At the r2SCAN+rVV10 level, antipolar orthorhombic (Pbca) ZrO2 with Al on 3.12% of the cation sites, Y on 3.12% of the cation sites and compensating vacancies on 1.56% of the O sites (stress-free, one quasi-random Zr30AlYO63 cell) shows a volume per cation of 33.66 Å3.
According to r2SCAN+rVV10, Sc-doped m-ZrO2 (P21/c), 6.25 cat% Sc, with 1.56% compensating O vacancies (coherent with the (001) plane of the polar phase at +3% biaxial strain, in its own most stable orientation, one SQS supercell (Zr30Sc2O63)) has a volume per cation of 35.60 Å3 and an average in-plane stress (positive = tensile, negative = compressive) of 3.8 GPa.